First-principles data

According to transition-state theory on ωB97M-V//r2SCAN+rVV10, the reaction N-H* + Mo(MeCp)(CO)2(NO) → N-Mo(CO)2(NO)* + MeCpH (Mo(MeCp)(CO)2(NO) = dicarbonyl(methylcyclopentadienyl)(nitrosyl)molybdenum) on AlN(0001) with three NH2 and one NH3 per four surface Al atoms (surface cell area 1.00 nm², p = 10 Pa) (remark: r2SCAN+rVV10 missed its lab check on sticking probabilities; a higher saddle may lie on the way; the polar slab has an unscreened field; with estimated vibrations) has a log10 k_fwd (k_fwd in s⁻¹, adsorbed reactant) at 250 °C of -18.6.
At the DFT-r2SCAN level, a Ga atom (neighbours O at 1.79, 1.83, 1.85 and 1.99 Å; nearest metal Ga at 2.72 Å; 3.15 Å from the defect) at an O vacancy (charge +2; the missing O was bonded to 2 In and 1 Ga; nearest metals In at 2.6 Å, In at 2.6 Å, Zn at 2.8 Å, In at 2.9 Å and Ga at 3.1 Å) in InGaZnO4 quenched into the amorphous state at 270 K ps⁻¹ (remark: such values missed their lab check; a learned potential made the glass) shows a C_Q(⁷¹Ga) of 27.7 MHz and an asymmetry ηQ of the quadrupole coupling tensor of 0.38.
At the optB88-vdW//rev-vdW-DF2 level, the reaction Co(tmeda)Cl2* → CoCl2* + tmeda* on Si-terminated CoSi2(111) (tmeda: tetramethylethylenediamine) (remark: the same calculation in rev-vdW-DF2 missed its lab check; the barrier may be far too high, as the path may not begin at the reactant's lowest pose; only an estimate, as no saddle converged) shows an activation energy from the adsorbed reactant of 0.39 eV and a transition-state level on the energy profile, with the gas-phase reactant as zero of -1.61 eV.
At the rev-vdW-DF2 level, TiF2* dissociation to TiF* + F* on the TiN(100) surface exposing both N and Ti (remark: this method puts whole depositions too far uphill) shows a reaction energy at infinite separation of the adsorbed species of 1.51 eV.
According to transition-state theory with Eckart tunneling on PW6B95-D3(BJ)//ωB97X-D3(BJ), the gas-phase abstraction Si(CH3)3(N(CH3)2) + OH → Si(CH2)(CH3)2(N(CH3)2) + H2O has a log10(k∞/cm³ molecule⁻¹ s⁻¹) at 100 °C of -12.1, a log10(k∞/cm³ molecule⁻¹ s⁻¹) at 200 °C of -12.4, a log10(k∞/cm³ molecule⁻¹ s⁻¹) at 300 °C of -12.5 and a log10(k∞/cm³ molecule⁻¹ s⁻¹) at 400 °C of -12.6.
At the DFT (LDA) level, Ruddlesden-Popper-type Sr2TiO4 with calcium substituting for 4 of the strontium atoms in 4 formula units (lowest-energy config. found, stress = 0, SG P-421m) (remark: not checked against measurements) shows a calculated band gap Eg of 2.09 eV.
According to DFT-HSE06, P on the Hf site (PHf) in ordered Hf0.5Zr0.5O2 in Cmmm (each chemical potential set to the energy per atom of the pure element) (remark: a hybrid suits this metal reservoir poorly; not checked against measurements) has a defect formation energy at mid-gap of 6.44 eV, a q minimizing the formation energy E_f(q) at EF = Eg/2 above the VBM of 1 e, a formation energy E_f of the defect with charge +1 for a Fermi level at the top of the valence band of 3.78 eV and a formation energy E_f of the defect with charge -1 for a Fermi level at the top of the valence band of 10.86 eV.
According to ωB97M-V//r2SCAN+rVV10, adsorbed N2O on unpassivated Si(100) with a p(2×2) buckled-dimer reconstruction (coverage 0.85 per nm², reacted: split into N2 (unbound) and O (on Si), 1 N-O bond opened) (remark: the same calculation in r2SCAN+rVV10 missed its lab check; other products may be lower) has an energy of reactive adsorption from the gas phase, negative for exothermic adsorption of -5.11 eV.
According to optB86b-vdW, a 5-layer stack of WS2 in AbA BcB CbC BaB AbA stacking (sites labeled bottom to top, uppercase for anions and lowercase for cations) (remark: not checked against measurements) has a VBM energy with the top-side vacuum level set to zero of -5.371 eV and a CBM vs. vacuum (top surface) of -4.278 eV.
At the scalar-relativistic r2SCAN level, a neutral K atom interacting with a neutral Lu atom in vacuum (lowest-energy spin-unrestricted solution found) (remark: spin-contaminated, so the true ground state's may differ) shows a difference between the numbers of majority- and minority-spin electrons at 1.1 Å of 0.00, a difference between the numbers of majority- and minority-spin electrons at 1.2 Å of 0.00, a difference between the numbers of majority- and minority-spin electrons at 1.3 Å of 0.00 and a difference between the numbers of majority- and minority-spin electrons at 1.4 Å of 0.00.
At the ωB97X-D3(BJ) level, the gas-phase addition TS for WOCl4 + N2H4 → W(NH2NH)(OH)Cl4 (reaction path with 2S+1 = 1) shows a d(H–N) of the breaking bond of 1.32 Å, a H–N Mayer BO (bond being broken) of 0.38, a forming W–N bond length of 2.16 Å, a W–N Mayer bond order (forming bond) of 1.29, a forming H–O bond length of 1.20 Å and a H–O Mayer bond order (forming bond) of 0.51.
According to CCSD(T)//ωB97X-D3(BJ), the gas-phase dissociative ionization e⁻ + PhNO2 → Ph + NO2⁺ + 2 e⁻ (parent molecule: nitrobenzene) has a thermochemical threshold Eth(0 K) of 12.68 eV.
At the rev-vdW-DF2 level, CH3CHC(ads) → CH2CHC(ads) + H(ads) on Ni-terminated δ-Ni2Si(100) (axes b < a < c) (remark: not checked against measurements) shows a reaction energy at infinite separation of the adsorbed species of 0.27 eV.
According to PBE0-D3(BJ)//ωB97X-D3(BJ), the gas-phase dissociation MgH(OiPr) → Mg(OiPr) + H (remark: not checked against measurements) has a bond dissociation energy at 0 K of 2.76 eV.
At the DFT (LDA) level, wz-ZnO with a cation-site Mg concentration of 16.7% (film orientation (0001), biaxial strain 0%, one Zn40Mg8O48 SQS, switching path: uniform, via layered hexagonal) (remark: the same calculation in r2SCAN+rVV10 missed its lab check; real films switch at far lower fields) shows an Ec (intrinsic, max. path slope, forward) of 27.6 MV/cm and an intrinsic coercive field for backward switching, from the steepest slope of the energy path of 27.6 MV/cm.
According to DFT-r2SCAN, one additional O atom incorporated in an amorphous Ta4N5 matrix (averaged over structural models) (remark: not checked against measurements; a most stable site has a host atom moved to another place, and a lower one may have been missed; a lower path may have been missed; a learned potential made the glass) has a zero-point correction to the activation energy of diffusion of 0.00 eV.
At the rev-vdW-DF2 level, the reaction of adsorbed BBr with adsorbed H to form adsorbed HBr and adsorbed B on molybdenum (110) (remark: not checked against measurements) shows a reaction energy at infinite separation of the adsorbed species of 1.67 eV.
According to DFT-r2SCAN, a Ga atom (bonded to 4 O; 3.65 Å from the defect) at an O vacancy (charge +2; the missing O was bonded to 1 Ga and 2 Zn; nearest metals Zn at 2.1 Å, Ga at 2.5 Å, Zn at 2.5 Å, Ga at 2.6 Å and Ga at 3.7 Å) in amorphous GaZnO_x (Ga/Zn = 1/2) (remark: not checked against measurements; a learned potential made the glass; without the cell's charged background, about 0.2 eV higher per unit of positive charge; with the core hole its sign may differ) has an initial-state ΔBE(Ga 1s) vs. the Ga mean in the defect-free film of -0.10 eV and a defect-induced initial-state shift in the Ga 1s binding energy of the same atom of 0.01 eV.
At the r2SCAN+rVV10//rev-vdW-DF2 level, Al(N(CH3)2)I2 adsorbed on Al/Sc-terminated Al3Sc(111) (remark: the same calculation in rev-vdW-DF2 missed its lab check on binding energies) shows an adsorption free energy in the harmonic approximation at 200 °C and 10 Pa of -1.00 eV, an adsorption free energy in the harmonic approximation at 300 °C and 10 Pa of -0.72 eV and an adsorption free energy in the harmonic approximation at 400 °C and 10 Pa of -0.44 eV.
At the r2SCAN+rVV10 level, pseudomorphic Rh on Pd(110) (2 monolayers) (remark: the slab's magnetism may be an artefact) shows a vacuum level relative to the Fermi level of 4.69 eV, a nearest-neighbour distance between first-layer atoms and substrate Pd atoms of 2.80 Å, a Bader charge per atom in the first layer of 0.03 e, a top-layer spin magnetic moment per atom (Hirshfeld, absolute value) of 1.29 Bohr magnetons and an Ed − EF of the surface layer of -1.76 eV.
According to r2SCAN on r2SCAN+rVV10 geometries, intact adsorbed SiMeCl3 on clean (010) face of orthorhombic NiSi (Pnma, shortest axis b) (0.89 nm⁻² coverage) (remark: the thin slab distorts; the surface is metastable, as it has a lower form; at best metastable, as a reacted form is lower) has a work function after adsorption of 4.48 eV.
According to r2SCAN-D4//ωB97X-D3(BJ), the gas-phase dissociative electron attachment e⁻ + InH2(SMe) → InH(SMe)⁻ + H (remark: not checked against measurements) has a thermochemical threshold Eth(0 K) of 1.02 eV.
According to transition-state theory on r2SCAN+rVV10, the reaction OH* + nPrCOOH → C4H7O2* + H2O (nPrCOOH = butanoic acid) on a-SiO2 (4.1 OH/nm²) (surface cell area 1.45 nm², p = 10 Pa) (remark: not checked against measurements; one patch of a glass that a learned potential made; the slab has a lower form) has an Ea,des of the gaseous product at 250 °C (Arrhenius) of 0.53 eV, a log10(A_des / s⁻¹) for the gaseous product at 250 °C of 15.6 and a log10(k_des/s⁻¹) of the gaseous product at 250 °C of 10.5.
According to transition-state theory on optB88-vdW//r2SCAN+rVV10, the reaction AlMe3 → AlMe2* + Me* (AlMe3 = trimethylaluminium) at a full inhibitor layer of (dimethylamino)trimethylsilane (bound by SiMe3(NMe2) → SiC5H14N* + ½ H2; 2.0 per nm²) on bare W(110) slab (surface cell area 1.48 nm², p = 10 Pa) (remark: not checked against measurements; with estimated vibrations) has a log10 of the forward turnover frequency in s⁻¹ at 250 °C, neglecting the reverse reaction of 4.4.
At the HSE06 on r2SCAN geometries level, an O atom (neighbours Zn at 1.98 Å (which has 4 O), In at 2.10 Å (6 O), In at 2.13 Å (6 O), In at 2.51 Å (6 O); H at 2.16 Å; 2.16 Å from the defect) at interstitial H (charge 0; as H on metal; nearest metals Zn at 1.7 Å, In at 2.2 Å, Zn at 2.3 Å, In at 2.6 Å and Zn at 2.9 Å) in amorphous InZnO_x (In/Zn = 1/1) (remark: a learned potential made the glass; the structure isn't a minimum in HSE06; this form is never the stable one in HSE06) shows a one-third of the trace of the ¹⁷O hyperfine tensor of -26.9 MHz, a principal value of A(¹⁷O) with the smallest magnitude of -2.1 MHz, a principal ¹⁷O hyperfine coupling constant of intermediate magnitude of -2.2 MHz and a ¹⁷O hyperfine principal value (largest in magnitude) of -76.4 MHz.
According to PBE0-D3(BJ)/SMD//B3LYP-D4, the aqueous cleavage of the Ge-N bond of Ge(OH)3-NH2 (a cluster model of the oxidised surface of a nitride of Ge) by HF with H3O⁺ (3 further explicit waters, etchant at 1 mol/L, its parts already together, associative path) (remark: this method missed its lab check) has a free energy of the pre-reaction complex with respect to the isolated reactants at 25 °C of -19.2 kJ/mol, a Gibbs free energy of the intermediate (adduct) relative to the separated reactants at 25 °C of -56.0 kJ/mol, a ΔG‡(TS2) with respect to the separated reactants for Ge–N bond scission at 25 °C of -0.8 kJ/mol and a relative free energy of the product complex (PC) at 25 °C, with the sum of the isolated reactants set to zero of -69.3 kJ/mol.
According to DFT-r2SCAN, an Zr atom dissolved interstitially in amorphous Ti42C17N41 (relaxed from the largest voids, site-averaged) (remark: a learned potential made the glass) has a Bader charge of Zr at the saddle point of the lowest-barrier hop of 2.09 e, a QTAIM atomic volume of Zr at the saddle point of the hop with the smallest migration barrier of 12.5 Å3, a Zr magmom at the transition state of the easiest hop of 0.0 Bohr magnetons and a nearest-neighbour distance of Zr at the saddle point of the lowest-barrier hop of 2.08 Å.
At the transition-state theory on r2SCAN+rVV10 (no better than guessing on published processes) level, the initial uptake of MoCl5 with no inhibitor on bare Rh(111) versus amorphous SiO2 with 4.1 OH per nm² (precursor at 10 Pa) (remark: this method missed its lab check on sticking probabilities; first steps on ideal surfaces, not a film's selectivity; one patch of a glass that a learned potential made; the slab has a lower form; this approach missed its lab check on selectivity; uptake on Rh(111) may be too high; uptake on SiO2 may be too low) shows a base-10 logarithm of the uptake rate on Rh(111) relative to SiO2 at 250 °C of 1.0, a base-10 logarithm of the uptake rate on Rh(111) relative to SiO2 at 400 °C of 1.8 and a base-10 logarithm of the uptake rate on Rh(111) relative to SiO2 at 550 °C of 2.2.
According to PBE0-D3(BJ)//ωB97X-D3(BJ), the gas-phase dissociative electron attachment e⁻ + SiMe(OEt) → SiMe⁻ + OEt (remark: not checked against measurements; a structure keeps a stray imaginary mode) has a thermochemical threshold Eth(0 K) of 3.55 eV.
According to HSE06-D3(BJ)//r2SCAN+rVV10, the reaction MoO2Cl2 → MoO2Cl* + Cl* (dissociative adsorption) on bare InP(110) (1.47 nm² cell) (remark: not checked against measurements) has an adsorption energy before reaction (negative if bound) of -1.76 eV and an E(product) − E(separated reactants) of -2.17 eV.
According to DFT-PBEsol, Si on the Al site (SiAl) in Ni2Al3 in P-3m1 (Wyckoff position 1a of Al) (remark: not checked against measurements) has a relative formation energy of Si (most stable site = 0) under extreme Ni-rich conditions, at which a native defect forms at no energy cost of 0.00 eV, a relative formation energy of Si (most stable site = 0) under extreme Al-rich conditions, at which a native defect forms at no energy cost of 0.03 eV and a formation energy above that of the most favorable Si site, for chemical potentials at the middle of their allowed range of 0.00 eV.
According to transition-state theory on PBE0-D3(BJ) on r2SCAN+rVV10 geometries, one NO molecule in organosilicate glass (SiCOH) with one methyl group to three Si (modelled as Si30C10O55H30) (remark: not checked against measurements; the glass is a bond-switching model; the search can miss sites where the gas takes an electron or reacts; uncertain by an order of magnitude or more; a real film may be far more permeable; in some cells the gas only turns or shifts at the saddle, or the top is approximate, as no saddle converged, or the barrier is only a lower bound for its path) has a log10 of the permeation coefficient in mol/(m·s·Pa) (low-pressure limit, 25 °C, median of 5 cells) of -22.7, a log10 of the permeation coefficient in mol/(m·s·Pa) (low-pressure limit, 200 °C, median of 5 cells) of -19.8 and a log10 of the permeation coefficient in mol/(m·s·Pa) (low-pressure limit, 400 °C, median of 5 cells) of -18.3.